First-principles data

| Formula | System | Functional | Remark | Result |
|---|---|---|---|---|
| hydroxylated monoclinic HfO₂(1̄11) slab carrying 2.3 bridging and 2.3 terminal OH groups per square nanometer | band of the O-H stretch of hydrogen-bonded OH bonded to two Hf (one mode per cell) at the reacting site before the step O-H* + SiMe2(NMe2)2 → O-SiMe2(NMe2)* + HNMe2, computational cell 1.3 nm² in area | rev-vdW-DF2 | not checked against measurements | infrared band strength per cell for out-of-plane polarisation 38 km/mol |
| bare Ru(0001) | band of the N-N stretch of NH2 bonded to N and Ru (mixed with the skeletal bend at Ru bonded to N and 9 Ru; one mode per cell) at the reacting site after the step N2H4 → NHNH2* + H* (N2H4 dissociates at a bond to H), 1.0 nm² cell | rev-vdW-DF2 | not checked against measurements; the product may have lower forms | infrared band strength per cell for out-of-plane polarisation 2.1 km/mol |
| hydroxylated monoclinic ZrO2(-111), with 4.5 bridging OH per nm² | band of the bend of OH bonded to Hf and Zr (the 2nd highest in wavenumber of 3 such; one mode per cell) at the reacting site after the step O-H* + HfCl4 → O-HfCl3* + HCl, 1.3 nm² cell | r2SCAN+rVV10 | not checked against measurements; the product may have lower forms; less sure, as it couples to atoms that were held | infrared band strength per cell for out-of-plane polarisation 0.0 km/mol |
| hydroxylated α-cristobalite SiO₂(101) (single silanols, 4.9 OH/nm²) | band of the symmetric Ru-C stretch of CH bonded to two C and Ru (one mode per cell) at the reacting site after the step O-H* + Ru(EtCp)(dmpd) → O-Ru(EtCp)* + Hdmpd (dmpd = 2,4-dimethylpentadienyl), computational cell 1.6 nm² in area | rev-vdW-DF2 | not checked against measurements; the product may have lower forms; less sure, as it couples to atoms that were held | infrared band strength per cell for out-of-plane polarisation 1.4 km/mol |
| otherwise H-covered Si(110) | band of the antisymmetric Si-H stretch of SiH3 bonded to Si (one mode per cell) at the reacting site before the step SiH3* → SiH* + H2(g) (at two bonded surface atoms (Si-SiH3 and Si-H)), 1.3 nm² cell | rev-vdW-DF2 | not checked against measurements | infrared band strength per cell for out-of-plane polarisation 0.0 km/mol |
| hydroxylated (0001) surface of α-Al₂O₃ at a bridging OH coverage of 15.3 nm⁻² | band of the rock of CH3 bonded to Si (mixed with the bend of OH bonded to two Al; the highest in wavenumber of 3 such; 3 modes per cell) at the reacting site after the step O-H* + SiMe3Cl → O-SiMe3* + HCl, computational cell 1.4 nm² in area | r2SCAN+rVV10 | not checked against measurements; the product may have lower forms | infrared band strength per cell for out-of-plane polarisation 23 km/mol |
| clean β-Si₃N₄(0001) surface | band of the N-C stretch of CH3 bonded to N (mixed with the rock of CH3 bonded to C; the higher in wavenumber of 2 such; one mode per cell) at the reacting site after the step Hf(NEtMe)4 → Hf(NEtMe)3* + NEtMe*, computational cell 1.5 nm² in area | PBEsol | not checked against measurements; the product may have lower forms; rough, from few k-points | IR intensity per cell summed over both in-plane directions 100 km/mol |
| Ge(100)-2×1 saturated with one OH and one H per dimer (OH groups aligned on one side of the row) | band of the O-H stretch of OH bonded to Ge (one mode per cell) at the reacting site after the step O-H* + SiMe3(NMe2) → O-SiMe3* + HNMe2, computational cell 1.3 nm² in area | rev-vdW-DF2 | not checked against measurements; the product may have lower forms | infrared band strength per cell for out-of-plane polarisation 18 km/mol |
| bare AlN(10-10) | band of the antisymmetric C-H stretch of CH3 bonded to Al and Si (one mode per cell) at the reacting site after the step SiMe3(NMe2) → SiMe3* + NMe2*, 0.9 nm² cell | rev-vdW-DF2 | not checked against measurements; the product may have lower forms | infrared band strength per cell for out-of-plane polarisation 0.1 km/mol |
| hydroxylated MgO(111), with 13.1 bridging OH per nm² | band of the O-H stretch of weakly hydrogen-bonded OH bonded to Hf and three Mg (2 modes per cell) at the reacting site after the step O-H* + HfCl4 → O-HfCl3* + HCl, 0.9 nm² cell | PBEsol | not checked against measurements; the product may have lower forms | infrared band strength per cell for out-of-plane polarisation 14 km/mol |